Calculated properties

amorphous ternary oxide containing indium and gallium in a mole ratio of 1 to 2, O atom (neighbours Ga at 1.86 Å (which has 4 O), In at 2.09 Å (5 O), Ga at 2.12 Å (5 O), In at 2.26 Å (6 O)), no defects, quench #4, broadening = 1 eV, energy calibrated to expt. ZnO peak
functional: LAK with a full core hole on r²SCAN geometries
remark: not checked against measurements; a learned potential made the glass
maximum cross-section σ_max of the 1st of 4 O K-edge absorption peaks: 1.00 Mb
cross section at the 2nd of 4 maxima in the O K-edge NEXAFS: 0.80 Mb
O K-edge XAS peak height (absolute cross section, 3rd of 4 peaks): 0.89 Mb
O K-edge absorption cross section at the 4th of 4 peaks: 0.36 Mb

amorphous ternary oxide containing indium and gallium in a mole ratio of 2 to 1, O atom (neighbours Ga at 1.88 Å (which has 4 O), In at 2.10 Å (5 O), In at 2.12 Å (5 O); 3.07 Å from the defect) at an O vacancy holding one H (charge -1; as H on metal; the missing O was bonded to 2 In and 1 Ga; nearest metals Ga at 1.9 Å, In at 2.2 Å, In at 2.3 Å, In at 3.0 Å and In at 3.6 Å)
functional: r²SCAN ΔSCF
remark: not checked against measurements; a learned potential made the glass; it may ionize in a larger cell; metals trap two of the electrons, and in HSE06 such forms are almost never as stable as charge +1; includes a lasting rearrangement of the glass; without the cell's charged background, about 0.2 eV higher per unit of positive charge
O 1s chemical shift in binding energy, referenced to the average of all O sites in the defect-free film: 0.00 eV

WN in Pm-3m, Rh replacing W (Rh_W)
functional: RPBE on r²SCAN geometries
remark: not checked against measurements
solution energy of Rh relative to bulk Rh and bulk W: 2.04 eV

Si(100)-(2×1), with one Br on each dimer atom, one impact of a neutral 50 eV Ar atom, incident along the normal, on a line that passes 0.93 Å from Br 2.1 Å above the top and 0.70 Å from Si at the top, slab at 0 K, depths below the host's highest atom, negative above it
functional: r²SCAN molecular dynamics
remark: one trajectory, not a mean
projectile–nearest-atom separation at 24.2 fs: 1.69 Å
projectile–nearest-atom separation at 30.1 fs: 2.42 Å
projectile–nearest-atom separation at 47.4 fs: 2.05 Å
projectile–nearest-atom separation at 105.5 fs: 2.44 Å
projectile–nearest-atom separation at 183.4 fs: 2.89 Å
projectile–nearest-atom separation at 255.1 fs: 4.04 Å

a-Si3N4 with 4.3 NH2/nm² and 4.3 NH/nm², etch step (*N)3Si(NH2) + HF(g) + NH3(g) → (*N)2SiF(NH2) + *NH + NH3(g) (HF breaking the Si-N back bond, with NH3 as the proton's relay), reaction site: Si, initial bonds to N: 1.73, 1.73, 1.79 and 1.79 Å, bond broken: 1.79 Å, cell area: 1.16 nm²
functional: rev-vdW-DF2//r²SCAN+rVV10
remark: not checked against measurements; a better way to the gas may need less; its edge-sharing tetrahedra may be unusually reactive; one patch of a glass that a learned potential made; one site of one small amorphous model; other bonds change too; the product has a lower form; the surface is metastable, as it has a lower form
desorption energy E_des of the volatile product: 0.30 eV

CH3CHCH2 adsorbate on the Si-terminated (011) surface of PtSi (axis setting b < a < c) precovered with 12.7 Pt atoms per nm², in-plane cell area 1.58 nm²
functional: rev-vdW-DF2
remark: this method missed its lab check on clean surfaces; the surface itself rearranges; the layer rearranges into a lower form than its reference; the layer has a lower arrangement that the search missed; the layer is metastable
adsorption energy (negative values indicate binding): -1.33 eV

a-In2O3, In atom (bonded to 6 O; 2.42 Å from the defect) at an O vacancy holding two H (charge +2; as one H on metal and a hydroxyl; the missing O was bonded to 4 In; nearest metals In at 2.0 Å, In at 2.3 Å, In at 2.4 Å, In at 2.9 Å and In at 4.0 Å)
functional: LAK on r²SCAN geometries
remark: such values missed their lab check, which had only other elements; a learned potential made the glass
¹¹⁵In C_Q: 242 MHz

LaCu2Si2 in I4/mmm
functional: RPBE
a-axis length: 4.1924 Å
c-axis lattice parameter: 10.0475 Å
expt.: a = 4.152, c = 9.932 Å (ThCr2Si2 type, powder, 300 K, X-ray diffraction)

F_Te in free-standing monolayer 2H-WTe2
functional: hybrid DFT (HSE06)
remark: a charge is only barely stable; such values missed their lab check
(0/1-) thermodynamic transition level above the valence band edge: 1.38 eV
(0/1-) thermodynamic transition level below the conduction band edge: 0.15 eV
Fermi-level position of the 0/-1 charge-state transition, with the vacuum level as zero: -3.62 eV

O-vacancy–H complex near the interface of SiO2 on Si0.5Ge0.5(001) at its own relaxed lattice constant, a-SiO2 side of interface 1, d = 0.0 Å
functional: HISS
remark: one site in one model; not checked against measurements
E_bind of H (isolated-atom reference, positive = stable against loss of the atom), same charge 0 with and without the atom: 1.03 eV
E_bind of H (isolated-atom reference, positive = stable against loss of the atom), same charge -1 with and without the atom: 4.33 eV
Eb vs. free H atom (EF = EV of Si0.5Ge0.5, positive when bound): 1.75 eV
E_bind(H) (isolated-atom reference, exothermic positive, EF at midgap of Si0.5Ge0.5): 1.16 eV
energy cost of removing the bound H as a free atom with EF at the conduction band edge of Si0.5Ge0.5: 1.72 eV

fluorinated bixbyite Y2O3(111), with 3.1 bridging F per nm², C atom (in C5HF6O2; bonded to 3 F and C; C-F 1.33 to 1.35 Å, C-C 1.54 Å) of reacted hexafluoroacetylacetone (enol) (split into C5HF6O2 (on Y) and H (on O)), coverage 0.52 per nm²
functional: r²SCAN ΔSCF on r²SCAN+rVV10 geometries
remark: its lab check passed, but had no case like this; other products may be lower; less sure, as electrons probably drifted into a level that the hole pulls down
binding energy Eb of the carbon 1s level with respect to the vacuum level of the surface without adsorbates (calibrated to one measured line): 297.46 eV

single H atom adsorbed on clean InP(110)
functional: transition-state theory on HSE06//r²SCAN+rVV10 with r²SCAN+rVV10's prefactor
remark: the same calculation in r2SCAN+rVV10 missed its lab check on barriers
rate constant k_hop(25 °C) per path, easiest direction: 5.7e-09 s⁻¹
rate constant k_hop(100 °C) per path, easiest direction: 0.00012 s⁻¹
rate constant k_hop(250 °C) per path, easiest direction: 11 s⁻¹
rate constant k_hop(400 °C) per path, easiest direction: 6100 s⁻¹

WC in P-6m2, vacancy-assisted Y migration, replacing tungsten, with a tungsten-site vacancy as its partner
functional: RPBE on r²SCAN geometries
remark: not checked against measurements; activation energies built on it missed their lab check
migration energy in the (001) plane: 4.21 eV
upper bound on the barrier to 3D long-range migration, Em: 4.25 eV
highest transition-state energy among the impurity hops, referenced to the ground-state impurity–vacancy complex: 1.32 eV

gaseous AlMe(NH2), name: amido(methyl)aluminium
functional: G0W0@ωB97X-D3(BJ)//ωB97X-D3(BJ)
remark: not checked against measurements
ionization energy of occupied level 1, counted from the highest, degenerate levels grouped: 7.6 eV
ionization energy of occupied level 2, counted from the highest, degenerate levels grouped: 9.9 eV
ionization energy of occupied level 3, counted from the highest, degenerate levels grouped: 10.9 eV
ionization energy of occupied level 4, counted from the highest, degenerate levels grouped: 11.4 eV
ionization energy of occupied level 5, counted from the highest, degenerate levels grouped: 13.9 eV
ionization energy of occupied level 6, counted from the highest, degenerate levels grouped: 14.5 eV

alpha-quartz GeO2 in P3_121, Br replacing O (Br_O)
functional: hybrid DFT (HSE06)
remark: a further charge may be stable; this method missed its lab check
lowest stable defect charge state: -1 e

amorphous HfO2/amorphous InGa3Zn2O8 heterostructure, O atom (bonded to 1 N at 1.26 Å and 1 Zn at 1.96 Å with an angle of 110°; bonded to the added N; 0.5 Å into the amorphous InGa3Zn2O8 from the interface) at an O vacancy with added N (charge +4; spin moment 1 μB; 0.3 Å into the amorphous HfO2 from the interface) in a stack
functional: hybrid DFT (HSE06)
remark: one small model of the interface; includes a wider rearrangement of the stack; atoms move off their sites
IAO-derived net atomic charge q(O) in the ground state: -0.50 e